Calculated properties

We ran ωB97X-D3(BJ) on gaseous ZnCpEt⁺ (doublet, rearranged, cation of: (cyclopentadienyl)(ethyl)zinc) and found that its Hirshfeld charge on the Zn atom is 0.57 e and its Hirshfeld spin population on the Zn atom is 0.06.

We ran ωB97X-D3(BJ) on gaseous ZnEt(CF3) (name: ethyl(trifluoromethyl)zinc) and found that its Hirshfeld charge on the Zn atom is 0.54 e, its Hirshfeld charge on the ethyl ligand is -0.20 e and its Hirshfeld charge on the trifluoromethyl ligand is -0.34 e.

We ran ωB97X-D3(BJ) on gaseous Zn(SiH3)2 (name: bis(silyl)zinc) and found that its Hirshfeld charge on the Zn atom is 0.34 e and its Hirshfeld charge on each silyl ligand is -0.17 e.

When gaseous Zn(nPr)⁺ (singlet, cation of: propylzinc) is calculated with ωB97X-D3(BJ), the Hirshfeld charge on the Zn atom is 0.77 e and the Hirshfeld charge on the propyl ligand is 0.23 e.

We ran ωB97X-D3(BJ) on gaseous ZnMe2 (name: dimethylzinc) and found that its Hirshfeld charge on the Zn atom is 0.50 e and its Hirshfeld charge on each methyl ligand is -0.25 e.

We ran ωB97X-D3(BJ) on gaseous ZnFI⁺ (doublet, cation of: fluoroiodozinc) and found that its Hirshfeld charge on the Zn atom is 0.75 e, its Hirshfeld charge on the F atom is -0.30 e, its Hirshfeld charge on the I atom is 0.55 e, its Hirshfeld spin population on the Zn atom is 0.03, its Hirshfeld spin population on the F atom is 0.00 and its Hirshfeld spin population on the I atom is 0.97.